First-principles data

effective-mass theory with HSE06 parameters and dopant level predicts that +0.42%-strained GaP with magnesium doping of 4×10¹³ cm⁻³ (remark: the next with an even envelope) has an energy separation to the next level of 24.2 meV.
effective-mass theory with HSE06 parameters and dopant level gives −0.31%-strained GaAs with germanium doping of 1×10¹³ cm⁻³ (remark: the next with an even envelope) an energy separation to the next level of 12.4 meV.
VASP (PBEsol) gives B-doped Si (1×10¹⁶ cm⁻³) under a strain of +0.6% (remark: the next with an even envelope) an energy separation to the next level of 24.9 meV.
VASP (PBEsol) predicts that Ga-doped Si (1×10¹³ cm⁻³) under +0.45% strain (remark: the next with an even envelope) has an energy separation to the next level of 30.3 meV.